formula	space group	theory	static relative permittivity
Zn3CdP8	P1	r2SCAN	10
ordered NaCl0.75Br0.25	Pm-3m	PBEsol	7